Calculated properties

monoclinic KH$_2$PO$_3$Te (No. 8), substitutional arsenic impurity at the phosphorus site, sublattice concentration 1/4 by r2SCAN => lattice constant a 6.737 Å, b lattice parameter 6.483 Å, c-axis length 6.457 Å, doped-site bond distance d$_{avg}$, averaged over the 3 nearest neighbours 1.737 Å, per-atom volume change ΔV/V$_0$ 1.288 %